- (NH2 + H)/AlN(10-10) at full coverage (one NH2 atop each surface Al, one H atop each surface N), band of the antisymmetric C-H stretch of CH3 bonded to N (the higher in wavenumber of 2 such; 2 modes per cell) at the reacting site after the step N-H* + Hf(NEtMe)4 → N-Hf(NEtMe)3* + HNEtMe, lateral cell size 0.9 nm²: r2SCAN+rVV10 (remark: noisy force constants; the product may have lower forms) longitudinal interatomic force constant (Cartesian IFC) of the bond 29.2 eV/Å²